Calculated properties

## CaNiCuAl in R3m
r2SCAN results
absolute value of the nuclear quadrupole coupling constant of nickel: 15.4 MHz
highest-frequency Ni NQR line: 7.71 MHz
copper electric field gradient (Vzz): 6.57 ×10²¹ V/m²
Cu-site field-gradient asymmetry parameter: 0.00
absolute value of the nuclear quadrupole coupling constant of copper: 34.9 MHz
highest-frequency Cu NQR line: 17.5 MHz

## C11H18INO in P-1
r2SCAN+rVV10 results
absolute value of the nuclear quadrupole coupling constant of nitrogen: 0.929 MHz
highest-frequency N NQR line: 0.746 MHz
iodine electric field gradient (Vzz): -7.87 ×10²¹ V/m²
I-site field-gradient asymmetry parameter: 1
absolute value of the nuclear quadrupole coupling constant of iodine: 131 MHz
highest-frequency I NQR line: 34.6 MHz

## Mg5InGa in P4/mmm
r2SCAN results
absolute value of the nuclear quadrupole coupling constant of gallium: 23.4 MHz
highest-frequency Ga NQR line: 11.7 MHz

## Nb2VRh5 in Pbam
r2SCAN results
absolute value of the nuclear quadrupole coupling constant of vanadium: 2.53 MHz
highest-frequency V NQR line: 0.498 MHz